compound, system, functional, remark, result
reaction Rh(C2H4)2(acac)* → Rh(C2H4)2* + acac* on Rh(211) precovered with 1.7 acac per nm², "1.78 nm² cell, acac: acetylacetonate", rev-vdW-DF2, this method missed its lab check on clean surfaces' barriers; a lower path may have been missed; DFT didn't follow the whole path, barrier height from the adsorbed reactant to the transition state 0.57 eV
CH2CC(a) → CHCC(a) + H(a) on CoSi2(110)-Co/Si, -, rev-vdW-DF2, this method missed its lab check, barrier height from the adsorbed reactant to the transition state 0.68 eV
decomposition of surface-bound CH3N(CH3)CHCH2 to surface-bound N(CH3)2 and CH2CH on aluminum-terminated NiAl(100), -, RPBE//rev-vdW-DF2, -, barrier height from the adsorbed reactant to the transition state 0.93 eV; TS energy vs. gas-phase reactant -0.30 eV
reaction SiF3N(CH3)2* → SiF2N(CH3)2* + F* on Si-terminated ZrSi2(021) (axes c < a < b), -, rev-vdW-DF2, this method missed its lab check, barrier height from the adsorbed reactant to the transition state 0.42 eV; TS energy vs. gas-phase reactant -0.09 eV